Computed values

r²SCAN+rVV10//rev-vdW-DF2 run on the reaction Cu(hfac)(cod)* → Cu(cod)* + hfac* on Al/Cu-terminated θ-CuAl2(101), cod: 1,5-cyclooctadiene, hfac: hexafluoroacetylacetonate (remark: this method puts whole depositions too far uphill; the surface itself rearranges) finished: reaction energy (each species adsorbed separately) = -0.45 eV
DFT-r2SCAN run on amorphous In-Ga-Zn-O (In:Ga:Zn = 2:1:2), Zn atom (with a share of the trapped electrons; neighbours O at 1.91, 2.03, 2.18 and 2.34 Å; nearest metal Zn at 2.44 Å; 2.59 Å from the defect) at interstitial H (charge -1; as a hydroxyl; nearest metals Zn at 2.6 Å, In at 2.6 Å, In at 2.9 Å, In at 2.9 Å and In at 3.0 Å) (remark: such values missed their lab check; a learned potential made the glass; it may ionize in a larger cell; metals trap two of the electrons, and in HSE06 such forms are almost never as stable as charge +1; the sign means little, as η is near 1) finished: quadrupole coupling C_Q of ⁶⁷Zn = 21.1 MHz, field-gradient asymmetry η = 0.87
RPBE//rev-vdW-DF2 run on reaction Hf(CH3O)(MeCp)2(NH)* → Hf(CH3O)(MeCp)2N* + H* on Hf/N-terminated HfN(100) finished: activation barrier from the adsorbed reactant = 0.94 eV
PBEsol ΔSCF on HSE06 geometries run on Al2O3 on arsenic-terminated (001) In0.5Ga0.5As, Al atom (bonded to 1 F at 1.74 Å, 4 O at 1.91 to 2.19 Å and 1 As at 2.66 Å; bonded to the added F; 1.2 Å into the amorphous Al2O3 from the interface) at an As dangling bond (backed by one Al, one Ga and one In) with added F (charge -1; spin moment 1 μB; 0.3 Å into the In0.5Ga0.5As from the interface) in a stack (remark: atoms' shifts narrowly missed their lab check; one small model of the interface; the alloy is an ordered stand-in; the mean of any spin-split line; the passivant doesn't stay bonded at the defect; the defect has rebonded away from its first site; the frozen core made Al's shifts 12% off in test molecules) finished: core-level Al 2p binding-energy shift (relative to the same atom without the defect) = -0.65 eV